Relaxed structures from a DFT study of cleavage through a sheet of La on Mo sites in the (100) plane of Mo (Im-3m); 2.52 La per nm² or 1 per 4 primitive cells of the plane, neutral cell, cut between atomic planes 1.58 Å apart

They can include metastable forms, forms that only their symmetry keeps from distorting, and reference structures, such as a clean host or a free molecule. Many lattices were held, and may come from another functional. Learned potentials proposed many of the starting structures, and made any amorphous part.

A slab (1 La and 39 Mo atoms), relaxed in r2SCAN with the first 8 atoms held:
40
Lattice="6.3028 0 0 0 6.3028 0 0 0 26.7" pbc="T T F"
Mo 1.576 1.576 12.553
Mo 4.727 1.576 12.553
Mo 1.576 4.727 12.553
Mo 4.727 4.727 12.553
Mo 0 0 14.128
Mo 3.151 0 14.128
Mo 0 3.151 14.128
Mo 3.151 3.151 14.128
Mo 1.399 1.399 6.36
Mo 4.905 1.752 6.361
Mo 4.553 4.553 6.364
Mo 1.752 4.905 6.361
Mo 3.162 0.011 7.798
Mo 3.14 3.141 7.798
Mo 0.011 3.162 7.798
Mo 6.293 6.293 7.799
Mo 1.574 1.574 9.403
Mo 4.731 1.578 9.404
Mo 1.578 4.731 9.404
Mo 4.725 4.725 9.405
Mo 3.148 3.149 10.962
Mo 6.301 3.15 10.964
Mo 3.15 6.301 10.964
Mo 6.3 6.3 10.97
Mo 1.581 1.581 15.711
Mo 4.725 1.577 15.71
Mo 1.577 4.725 15.71
Mo 4.725 4.725 15.71
Mo 3.151 0 17.25
Mo 3.15 3.15 17.323
Mo 0 3.151 17.25
Mo 6.3 6.3 17.28
Mo 1.563 1.563 18.89
Mo 4.741 1.564 18.888
Mo 1.564 4.741 18.888
Mo 4.74 4.74 18.888
Mo 3.155 0.016 20.215
Mo 0.016 3.155 20.215
Mo 6.28 6.28 20.276
La 3.162 3.162 21.254

A periodic cell of the crystal with a sheet of the guest (LaMo39), relaxed in r2SCAN with its height free:
{"group": "P4/mmm", "cell": {"a": 6.303, "c": 15.9}, "sites": [["La", "1d", 0.5, 0.5, 0.5], ["Mo", "1b", 0, 0, 0.5], ["Mo", "2e", 0, 0.5, 0.5], ["Mo", "2g", 0, 0, 0.1004], ["Mo", "2g", 0, 0, 0.3012], ["Mo", "2h", 0.5, 0.5, 0.0986], ["Mo", "2h", 0.5, 0.5, 0.294], ["Mo", "4i", 0, 0.5, 0.0994], ["Mo", "4i", 0, 0.5, 0.2977], ["Mo", "4j", 0.2499, 0.2499, 0], ["Mo", "8r", 0.2465, 0.2465, 0.3969], ["Mo", "8r", 0.2498, 0.2498, 0.1982]]}
